First-principles data

Q: What does r²SCAN+rVV10 give for a (201)-oriented NaSn3Te4 surface (Cmmm)?
A: The work function φ is 4.7 eV.

Task: estimate the r2SCAN result for a (11-20)-oriented Hf2CoAl3 surface (P6_3/mmc).
Answer: work function φ 4.3 eV